First-principles data

[r²SCAN+rVV10] BMe3 adsorbed on bare W(110), coverage 0.88 per nm², intact: deformation energy of the substrate = 0.25 eV, adsorbate contribution to the deformation energy = 1.89 eV, adsorbate-surface interaction energy E_int at the adsorbed geometry = -3.89 eV, nonlocal correlation contribution to the adsorption energy (dispersion) = -0.57 eV
[r²SCAN+rVV10] AlMe3 adsorbed on hydroxylated monoclinic HfO2(-111), with 2.3 terminal OH and 2.3 bridging OH per nm², coverage 0.76 per nm², intact: deformation energy of the substrate = 1.05 eV, adsorbate contribution to the deformation energy = 2.32 eV, adsorbate-surface interaction energy E_int at the adsorbed geometry = -5.54 eV, nonlocal correlation contribution to the adsorption energy (dispersion) = -0.48 eV
[r²SCAN+rVV10] Ga(NMe2)3 adsorbed on bare bixbyite In2O3(111), non-dissociative adsorption, θ = 0.56 nm⁻² (remark: the gap nearly closes, so it's sensitive to the cell and method): deformation energy of the substrate = 0.59 eV, adsorbate contribution to the deformation energy = 1.45 eV, adsorbate-surface interaction energy E_int at the adsorbed geometry = -5.60 eV, nonlocal correlation contribution to the adsorption energy (dispersion) = -0.84 eV
[r²SCAN+rVV10] HNEt2 adsorbed on α-quartz SiO2(0001) with 9.7 geminal silanols per nm², non-dissociative adsorption, θ = 0.70 nm⁻² (remark: at best metastable, as a reacted form is lower in r2SCAN+rVV10): deformation energy of the substrate = 0.58 eV, adsorbate contribution to the deformation energy = 0.06 eV, adsorbate-surface interaction energy E_int at the adsorbed geometry = -1.47 eV, nonlocal correlation contribution to the adsorption energy (dispersion) = -0.31 eV
[r²SCAN+rVV10] (2,4-dimethylpentadienyl)(ethylcyclopentadienyl)ruthenium adsorbed on bare Cu(111), non-dissociative adsorption, θ = 0.67 nm⁻²: deformation energy of the substrate = 0.01 eV, adsorbate contribution to the deformation energy = 0.04 eV, adsorbate-surface interaction energy E_int at the adsorbed geometry = -1.21 eV, nonlocal correlation contribution to the adsorption energy (dispersion) = -0.72 eV
[r²SCAN+rVV10] MoO2Cl2 adsorbed on fluorinated β-Ga2O3(010), with 2.9 terminal F and 8.7 bridging F per nm², coverage 0.73 per nm², intact (remark: the surface is metastable, as it has a lower form): deformation energy of the substrate = 0.66 eV, adsorbate contribution to the deformation energy = 0.92 eV, adsorbate-surface interaction energy E_int at the adsorbed geometry = -3.33 eV, nonlocal correlation contribution to the adsorption energy (dispersion) = -0.45 eV, ZPE change on adsorption = 0.05 eV, largest harmonic wavenumber of the adsorbed species = 1054 cm^-1
[r²SCAN+rVV10] HfCl4 adsorbed on fluorinated rutile TiO2(110), with 5.2 terminal F and 5.2 bridging F per nm², coverage 0.87 per nm², intact (remark: the surface is metastable, as it has a lower form): deformation energy of the substrate = 2.01 eV, adsorbate contribution to the deformation energy = 1.60 eV, adsorbate-surface interaction energy E_int at the adsorbed geometry = -4.33 eV, nonlocal correlation contribution to the adsorption energy (dispersion) = -0.48 eV, ZPE change on adsorption = 0.03 eV, largest harmonic wavenumber of the adsorbed species = 387 cm^-1
[r²SCAN+rVV10] trifluoroacetylacetone (enol) adsorbed on β-Si3N4(0001) with 6.0 NH2 and 6.0 NH per nm², non-dissociative adsorption, θ = 0.67 nm⁻² (remark: at best metastable, as a reacted form is lower in r2SCAN+rVV10): deformation energy of the substrate = 0.02 eV, adsorbate contribution to the deformation energy = 0.01 eV, adsorbate-surface interaction energy E_int at the adsorbed geometry = -0.60 eV, nonlocal correlation contribution to the adsorption energy (dispersion) = -0.33 eV
[r²SCAN+rVV10] F atom adsorbed on the clean Ni(100) surface, areal density of adsorbates: 1.04 nm⁻²: deformation energy of the substrate = 0.09 eV, adsorbate-surface interaction energy E_int at the adsorbed geometry = -4.66 eV, nonlocal correlation contribution to the adsorption energy (dispersion) = -0.08 eV, ZPE change on adsorption = 0.03 eV, largest harmonic wavenumber of the adsorbed species = 336 cm^-1
[r²SCAN+rVV10] SiMe4 adsorbed on hydroxylated monoclinic ZrO2(-111), with 4.5 bridging OH per nm², non-dissociative adsorption, θ = 0.75 nm⁻²: deformation energy of the substrate = 0.01 eV, adsorbate contribution to the deformation energy = 0.03 eV, adsorbate-surface interaction energy E_int at the adsorbed geometry = -0.64 eV, nonlocal correlation contribution to the adsorption energy (dispersion) = -0.36 eV
[r²SCAN+rVV10] ZrCp(NMe2)3 adsorbed on a free monolayer of MoS2, non-dissociative adsorption, θ = 0.72 nm⁻²: deformation energy of the substrate = 0.00 eV, adsorbate contribution to the deformation energy = 0.05 eV, adsorbate-surface interaction energy E_int at the adsorbed geometry = -0.80 eV, nonlocal correlation contribution to the adsorption energy (dispersion) = -0.64 eV
[r²SCAN+rVV10] Al(NMe2)3 adsorbed on Ru(0001), with a quarter layer of O in hcp hollows (2×2), coverage 0.99 per nm², intact: deformation energy of the substrate = 0.17 eV, adsorbate contribution to the deformation energy = 1.11 eV, adsorbate-surface interaction energy E_int at the adsorbed geometry = -4.56 eV, nonlocal correlation contribution to the adsorption energy (dispersion) = -1.04 eV
[r²SCAN+rVV10] SiH3(NMe2) adsorbed on hydroxylated wurtzite ZnO(10-10), with 3.0 terminal OH, 3.0 bridging OH and 3.0 H2O per nm², non-dissociative adsorption, θ = 0.75 nm⁻² (remark: at best metastable, as a reacted form is lower in r2SCAN+rVV10): deformation energy of the substrate = 0.04 eV, adsorbate contribution to the deformation energy = 0.02 eV, adsorbate-surface interaction energy E_int at the adsorbed geometry = -0.65 eV, nonlocal correlation contribution to the adsorption energy (dispersion) = -0.30 eV
[r²SCAN+rVV10] AlEt3 adsorbed on bare Co(0001), non-dissociative adsorption, θ = 1.19 nm⁻² (remark: partly dissociated, with a bond stretched by over 18%; at best metastable, as a reacted form is lower in r2SCAN+rVV10): deformation energy of the substrate = 0.17 eV, adsorbate contribution to the deformation energy = 2.70 eV, adsorbate-surface interaction energy E_int at the adsorbed geometry = -4.79 eV, nonlocal correlation contribution to the adsorption energy (dispersion) = -0.80 eV
[r²SCAN+rVV10] GaCl3 adsorption complex on fully NH-terminated TiN(111), the NH sitting in the following N layer positions, non-dissociative adsorption, θ = 1.08 nm⁻² (remark: an idealized termination): deformation energy of the substrate = 1.14 eV, adsorbate contribution to the deformation energy = 1.05 eV, adsorbate-surface interaction energy E_int at the adsorbed geometry = -3.99 eV, nonlocal correlation contribution to the adsorption energy (dispersion) = -0.44 eV, ZPE change on adsorption = 0.03 eV, largest harmonic wavenumber of the adsorbed species = 366 cm^-1
[r²SCAN+rVV10] GeH4 on the fully Si–H terminated Si(110) surface, non-dissociative adsorption, θ = 0.80 nm⁻²: deformation energy of the substrate = 0.00 eV, adsorbate contribution to the deformation energy = 0.00 eV, adsorbate-surface interaction energy E_int at the adsorbed geometry = -0.15 eV, nonlocal correlation contribution to the adsorption energy (dispersion) = -0.10 eV, ZPE change on adsorption = 0.02 eV, largest harmonic wavenumber of the adsorbed species = 2169 cm^-1
[r²SCAN+rVV10] TiCl4 adsorbed on bare rutile SnO2(110), coverage 0.78 per nm², intact (remark: partly dissociated, with a bond stretched by over 18%; at best metastable, as a reacted form is lower in r2SCAN+rVV10): deformation energy of the substrate = 2.15 eV, adsorbate contribution to the deformation energy = 4.36 eV, adsorbate-surface interaction energy E_int at the adsorbed geometry = -8.63 eV, nonlocal correlation contribution to the adsorption energy (dispersion) = -0.60 eV, ZPE change on adsorption = 0.03 eV, largest harmonic wavenumber of the adsorbed species = 424 cm^-1
[r²SCAN+rVV10] AlCl3 adsorbed on AlN(0001) with NH2 on 3/4 of the top Al atoms and NH3 on the remaining 1/4, non-dissociative adsorption, θ = 1.00 nm⁻² (remark: the slab has an unscreened polarization field): deformation energy of the substrate = 2.67 eV, adsorbate contribution to the deformation energy = 3.32 eV, adsorbate-surface interaction energy E_int at the adsorbed geometry = -8.51 eV, nonlocal correlation contribution to the adsorption energy (dispersion) = -0.42 eV, ZPE change on adsorption = 0.03 eV, largest harmonic wavenumber of the adsorbed species = 392 cm^-1
[r²SCAN+rVV10] COS adsorbate on a clean RuAl(110) substrate, non-dissociative adsorption, θ = 1.00 nm⁻² (remark: at best metastable, as a reacted form is lower in r2SCAN+rVV10): deformation energy of the substrate = 0.26 eV, adsorbate contribution to the deformation energy = 3.27 eV, adsorbate-surface interaction energy E_int at the adsorbed geometry = -5.47 eV, nonlocal correlation contribution to the adsorption energy (dispersion) = -0.32 eV, ZPE change on adsorption = -0.02 eV, largest harmonic wavenumber of the adsorbed species = 1194 cm^-1
[r²SCAN+rVV10] Si(OEt)4 adsorbed on Ir(111), with a quarter layer of O in fcc hollows (2×2), non-dissociative adsorption, θ = 0.98 nm⁻² (remark: at best metastable, as a reacted form is lower in r2SCAN+rVV10): deformation energy of the substrate = 0.02 eV, adsorbate contribution to the deformation energy = 0.27 eV, adsorbate-surface interaction energy E_int at the adsorbed geometry = -1.76 eV, nonlocal correlation contribution to the adsorption energy (dispersion) = -1.04 eV
[r²SCAN+rVV10] SiH2I2 adsorbed on fluorinated α-Al2O3(0001), with 15.3 bridging F per nm², coverage 0.73 per nm², intact: deformation energy of the substrate = 0.00 eV, adsorbate contribution to the deformation energy = 0.00 eV, adsorbate-surface interaction energy E_int at the adsorbed geometry = -0.34 eV, nonlocal correlation contribution to the adsorption energy (dispersion) = -0.27 eV, ZPE change on adsorption = 0.01 eV, largest harmonic wavenumber of the adsorbed species = 2274 cm^-1
[r²SCAN+rVV10] atomic O adsorbed on bare θ-TaN(0001), ending in Ta, coverage 1.12 per nm² (remark: the surface is metastable, as it has a lower form): deformation energy of the substrate = 0.03 eV, adsorbate-surface interaction energy E_int at the adsorbed geometry = -8.66 eV, nonlocal correlation contribution to the adsorption energy (dispersion) = -0.11 eV, ZPE change on adsorption = 0.08 eV, largest harmonic wavenumber of the adsorbed species = 554 cm^-1
[r²SCAN+rVV10] MoO2Cl2-adsorbed hydroxylated bixbyite Y2O3 (111) surface, 3.1 bridging OH groups/nm², non-dissociative adsorption, θ = 0.52 nm⁻² (remark: at best metastable, as a reacted form is lower in r2SCAN+rVV10): deformation energy of the substrate = 1.27 eV, adsorbate contribution to the deformation energy = 1.67 eV, adsorbate-surface interaction energy E_int at the adsorbed geometry = -5.97 eV, nonlocal correlation contribution to the adsorption energy (dispersion) = -0.41 eV, ZPE change on adsorption = 0.03 eV, largest harmonic wavenumber of the adsorbed species = 932 cm^-1
[r²SCAN+rVV10] AlCl3 adsorbed on GaN(0001) with OH on 3/4 of the top Ga atoms and H2O on the remaining 1/4, non-dissociative adsorption, θ = 0.95 nm⁻² (remark: the slab has an unscreened polarization field; the surface is metastable, as it has a lower form; a bond of the surface opens): deformation energy of the substrate = 2.14 eV, adsorbate contribution to the deformation energy = 2.80 eV, adsorbate-surface interaction energy E_int at the adsorbed geometry = -7.89 eV, nonlocal correlation contribution to the adsorption energy (dispersion) = -0.41 eV, ZPE change on adsorption = 0.04 eV, largest harmonic wavenumber of the adsorbed species = 422 cm^-1
[r²SCAN+rVV10] atomic H adsorbed on bare β-Mo2N(001), coverage 0.69 per nm² (remark: the surface is metastable, as it has a lower form): deformation energy of the substrate = 0.05 eV, adsorbate-surface interaction energy E_int at the adsorbed geometry = -2.87 eV, nonlocal correlation contribution to the adsorption energy (dispersion) = -0.05 eV, ZPE change on adsorption = 0.14 eV, largest harmonic wavenumber of the adsorbed species = 813 cm^-1
[r²SCAN+rVV10] HfCp(NMe2)3 adsorbed on bare Pt(111), coverage 0.94 per nm², intact: deformation energy of the substrate = 1.06 eV, adsorbate contribution to the deformation energy = 1.93 eV, adsorbate-surface interaction energy E_int at the adsorbed geometry = -6.28 eV, nonlocal correlation contribution to the adsorption energy (dispersion) = -1.50 eV
[r²SCAN+rVV10] RuO4 on NH2/OH/NH-terminated amorphous Si2N2O (1.7/3.4/3.4 groups per nm²), non-dissociative adsorption, θ = 0.85 nm⁻² (remark: the gap nearly closes, so it's sensitive to the cell and method; one small patch, and a learned potential made the glass; the surface is metastable, as it has a lower form; at best metastable, as a reacted form is lower in r2SCAN+rVV10): deformation energy of the substrate = 0.01 eV, adsorbate contribution to the deformation energy = 0.01 eV, adsorbate-surface interaction energy E_int at the adsorbed geometry = -0.59 eV, nonlocal correlation contribution to the adsorption energy (dispersion) = -0.29 eV, ZPE change on adsorption = 0.01 eV, largest harmonic wavenumber of the adsorbed species = 979 cm^-1